Computed values

When Au₂HfSSe₂ (C2/m, #12) is calculated with OFR2, the formation energy is -0.7 eV/atom. When In2GaBSb4 (I-42m) is calculated with r2SCAN+SOC, the formation energy is 0.0 eV/atom. When Ta₂TiNb₃C₆ (P3m1, #156) is calculated with LDA (remark: doubtful: it includes the strain energy of another functional's geometry), the formation energy is 0.0 eV/atom. We ran r²SCAN on VAl2Mo2C5 (R3m) and found that its formation energy is 0.0 eV/atom. When Rh₇Ag (Fm3̄m, #225) is calculated with MACE-MPA-0 (machine-learned potential), the formation energy is 0.1 eV/atom. We ran vdW-DF3-opt1 on RuRh₈ (I4/mmm, #139) (remark: doubtful: it includes the strain energy of another functional's geometry) and found that its formation energy is 0.0 eV/atom. We ran MACE-MPA-0+D3(BJ) (machine-learned potential) on Na₂BiSbO₄ (C2, #5) and found that its formation energy is -1.7 eV/atom. We ran r²SCAN on Li₇Pt₂ (P3̄1m, #162) and found that its formation energy is -0.3 eV/atom. When Sc₅Sb₄Se (Immm, #71) is calculated with r²SCAN, the formation energy is -1.3 eV/atom. We ran r2SCAN+rVV10 on Fe4Pt3Pd (Pmmm) (remark: doubtful: it includes the strain energy of another functional's geometry) and found that its formation energy is -0.3 eV/atom. We ran r²SCAN on AcOH (R3̄m, #166) and found that its formation energy is -2.4 eV/atom. We ran rSCAN on Au₇Ag₂ (P3̄1m, #162) (remark: doubtful: it includes the strain energy of another functional's geometry) and found that its formation energy is 0.0 eV/atom.